First-principles data

compound & case & theory & remark & E$_{seg}$,min (from a substitutional site in bulk MoSi$_2$, negative if bound) [eV] \\
\hline
Ru substituting for Si at the (112)[1-10] symmetric tilt grain boundary in C11b MoSi2 & one solute atom per 0.82 nm² & DFT (r2SCAN) & not checked against measurements; the solute relaxes over 1 Å off that site & -2.69 \\